Computed values

* gas-phase dissociation TiCl3(dmp) → TiCl2(dmp) + Cl, dmp: 3-dimethylaminopropyl: ωB97M-V//ωB97X-D3(BJ) (remark: not checked against measurements) energy required to break the bond at T = 0 K 3.44 eV
* nickel monoaluminide (Pm-3m, cubic), Cr diffusion via vacancies, on the Al sublattice, in a pair with one Al vacancy: PBEsol on r2SCAN geometries (remark: not checked against measurements; in the lowest pair an atom of Ni has filled the Al vacancy and left its own site empty) vacancy–solute binding energy, positive for attraction 0.02 eV
* amorphous InGaZnO4 surface model (OH coverage = 6.9 nm⁻²), band of the O-H stretch of OH bonded to Ga (one mode per cell) at the reacting site before the step O-H* + O-SiH2(NEt2)* → (O)2SiH2* + HNEt2 (earlier: SiH2(NEt2)2 binds at O-H and loses NEt2 as HNEt2), 1.2 nm² per periodic cell: r2SCAN+rVV10 (remark: one small patch, and a learned potential made the glass) ⟨d⟩ of the stretching bonds 0.963 Å, longitudinal interatomic force constant (Cartesian IFC) of the bond 49.8 eV/Å²
* an O vacancy with added 2 H near the interface of amorphous Al2O3 on monolayer WSe2, 1.7 Å into the amorphous Al2O3 from interface 1: TASK (remark: one site in one model; one charge is only metastable; includes a wider rearrangement of the stack; the same calculation in HSE06 missed its lab check) thermodynamic charge transition level ε(+1/0) relative to the valence band maximum of monolayer WSe2 -0.51 eV
* dissociation of SiH4* into SiH3* and H* on the Si-terminated C54 TiSi2(111) surface precovered with 10.3 Cl atoms/nm², slab cell with a surface area of 1.36 nm²: harmonic transition-state theory on optB88-vdW//rev-vdW-DF2 (remark: the same calculation in rev-vdW-DF2 missed its lab check on clean surfaces' barriers; the surface itself rearranges; the layer rearranges into a lower form than its reference; the layer has a lower arrangement that the search missed; counts from the reactant's rearranged layer; the top may be too high, as its layer is in a higher form than the reactant's; may include a further rebuilding of the surface) base-10 logarithm of the forward reaction rate constant in s⁻¹ at 300 °C 0.4
* wurtzite gallium mononitride (P63mc, hexagonal), In incorporated on the Ga sublattice next to a Ga vacancy, spin state with total moment 3 μB for defect charge 0 and 2 μB for defect charge -1: r²SCAN (remark: the spin is unsure; this method missed its lab check) transition level ε(-/0) measured from the VBM 0.90 eV, transition level ε(-/0) measured down from the CBM 1.46 eV
* columbium (Im-3m, cubic), Pd in an interstitial position: PBEsol on r2SCAN geometries (remark: not checked against measurements) heat of solution of Pd from bulk palladium 2.70 eV
* amorphous In-Zn oxide (In:Zn = 1:1), Zn atom (bonded to 5 O; to 4 O without the defect; 2.62 Å from the defect) at interstitial H (charge +1; as a hydroxyl; nearest metals Zn at 2.5 Å, Zn at 2.6 Å, Zn at 2.6 Å, In at 2.6 Å and In at 2.8 Å): LAK on r2SCAN geometries (remark: such values missed their lab check; a learned potential made the glass) ⁶⁷Zn NQCC (C_Q) 13.4 MHz